Simulation summary

1. Zn₂GeSiN₄ in No. 121: DD-r2SCANH calculated maximum gap around the Fermi energy 3.789 eV, calculated E_LUMO − E_HOMO 3.789 eV
2. SrHgO2 in R-3m, Ag substituting for Hg, 1 in 7: MS1 (remark: doubtful: the run may have ended in a false, metastable or unconverged electronic or spin state) calculated maximum gap around the Fermi energy 2.604 eV, calculated E_LUMO − E_HOMO 0.000 eV
3. Ru₃Ir₂ in No. 187: r2SCAN electronic density of states near the Fermi level (within about 0.4 eV) 0.864 states/eV per atom
4. Ru₂Ir₉Co in No. 123, Co-site Rh, 1 of 4 replaced: PBEsol unit cell dimension a 3.798 Å, lattice parameter c 11.39 Å, mean distance between the dopant and its 12 nearest neighbours 2.696 Å, relative variation of the volume per atom 0.477 %
5. Zn₄As₅P₃ in No. 1: B1WC calculated band gap 2.05 eV
6. La₃CdAlS₇ in No. 173, neutral Al interstitial, 24-atom cell, μi = μi(pure element): AM05 (remark: doubtful: it includes the strain energy of another functional's geometry) E_form 2.28 eV
7. TiAl₇ in No. 10, Ti-site Zr, 1 of 4 replaced: HSE06 electronic density of states near the Fermi level (within about 0.4 eV) 0.363 states/eV per atom
8. Bi₄SeS₂ in No. 166, neutral S on the Se site, supercell of 28 atoms: rMGGAC electronic density of states near the Fermi level (within about 0.4 eV) 0.158 states/eV per atom
9. Ta₂W₂S₇Te in No. 1, neutral W vacancy (6-fold site), 24-atom cell, μi = μi(pure element): optB88-vdW (remark: doubtful: it includes the strain energy of another functional's geometry) E_form 4.71 eV
10. FeCo₂ in No. 12, (001) facet, 4.0 Å thick film: EAM (force field) γ_surf 1.88 J/m²
11. MoRh₃Al₂ in No. 123: PET-OMat-S (machine-learned potential) volume per atom 13.9 Å^3/atom
12. SrHOI in No. 186, neutral H vacancy, 32-atom cell, μi = μi(pure element): r2SCAN E_form 2.82 eV
13. CeScSi in No. 139, (001) facet, 7.8 Å thick film: PBEsol+SOC total magnetic moment per atom 0.50 μB per atom
14. In₂SnGeTe₄ in No. 10, Te-site Bi (next to 2 Ge, 3 In and 1 Sn), with 6.25% bismuth: r2SCAN unit cell dimension a 7.577 Å, unit-cell edge length b 4.388 Å, lattice parameter c 7.601 Å, mean distance between the dopant and its 6 nearest neighbours 3.091 Å, relative variation of the volume per atom 0.051 %
15. Zr₂WSi₂ in No. 127: PBEsol (remark: without LO-TO splitting) highest-frequency Γ mode without LO–TO splitting 450 1/cm
16. LaAgSe2O8 in P-3m1: ωB97X median optical transition energy 16.61 eV
17. TiNb₃Ga₂ in No. 65: HSE06 calculated band gap 0.00 eV
18. double perovskite SFRO in No. 87: r2SCAN (remark: doubtful) electronic density of states near the Fermi level (within about 0.2 eV) 0.248 states/eV per atom, spin polarization ratio near the Fermi energy -100 %, maximum site-projected spin moment 3.851 μB
19. Mo3S5Te in Cm, sheet, 1 layer: rVV10 ΔHf -0.74 eV atom⁻¹
20. Rh₃PtAl₄ in No. 123, (110) facet, 10.4 Å thick film: optB88-vdW (remark: doubtful: it includes the strain energy of another functional's geometry) γ_surf 1.68 J/m²
21. Hg2ZnS3 in Cmc21, (010) surface, 3.5 Å film: HSEsol electron affinity χ 3.89 eV
22. MnCu3Al4 in P4/mmm: SevenNet-l3i5 (machine-learned potential) C44 38.85 GPa, Poisson's ratio (Voigt–Reuss–Hill average) 0.396, longitudinal wave velocity of the polycrystalline aggregate 5.509 km s⁻¹, transverse wave speed cT in a polycrystalline solid 2.282 km s⁻¹, elastic-constant Debye temperature TD 324.4 K
23. Fr₂NaInF₆ in No. 225, (110) facet, 9.5 Å thick film: r2SCAN γ_surf 0.38 J/m²
24. L12 MnPt₃ in No. 221: TM electronic density of states near the Fermi level (within about 0.4 eV) 0.802 states/eV per atom, maximum site-projected spin moment 3.815 μB; vs experiment: ordered moment = 3.64 μB (Cu3Au type, for Mn, ordered state)